4H-CSi (space group P63mc), nearest-neighbor Al_Si–C_Si pair, 4H polytype, charge 0, spin 1/2, on the quasi-cubic site of Si and the quasi-cubic site of Si, about C1 symmetry, nucleus: Si with 4 C at 1.86 to 1.94 Å, 1.94 Å from the atom with the most spin | DD-PBE0 on HSE06 geometries (remark: the isotropic part lacks core polarization) | Fermi-contact hyperfine coupling a for silicon-29: 19.5 MHz | A_dip(²⁹Si) (A∥ = A_iso + 2A_dip): -0.41 MHz
beta-N4Si3 (space group P63/m), nearest-neighbor Si_N–Ti_Si pair, charge +3, spin 1, on the N site with 3 Si at a mean 1.74 Å, about Cs symmetry, nucleus: Si with 4 N at 1.70 to 1.79 Å, 3.13 Å from the atom with the most spin, mean of 2 alike | HSE06 (remark: the isotropic part lacks core polarization) | Fermi-contact hyperfine coupling a for silicon-29: -2.03 MHz | A_dip(²⁹Si) (A∥ = A_iso + 2A_dip): -0.45 MHz
c-Si, nearest-neighbor Pt_Si–Se_Si pair, charge 0, spin 1, about C3v symmetry, nucleus: Si with 4 Si at 2.36 Å, 7.7 Å from the atom with the most spin, mean of 6 alike | PBEsol on HSE06 geometries (remark: the ground state is unsure; a mean over unlike nuclei or directions; not a gapped ground state in this method; sensitive to the k-mesh; rough, as it's sensitive to the k-mesh; the isotropic part lacks core polarization) | Fermi-contact hyperfine coupling a for silicon-29: -1.13 MHz | A_dip(²⁹Si) (A∥ = A_iso + 2A_dip): -0.48 MHz
sinoite (N2OSi2), nearest-neighbor Al_Si–B_Si pair, charge -1, spin 1/2, about C1 symmetry, nucleus: Si with 1 O at 1.62 Å and 3 N at 1.70 to 1.77 Å, 1.77 Å from the atom with the most spin | DD-PBE0 on HSE06 geometries (remark: the isotropic part lacks core polarization) | Fermi-contact hyperfine coupling a for silicon-29: 32.2 MHz | A_dip(²⁹Si) (A∥ = A_iso + 2A_dip): 0.39 MHz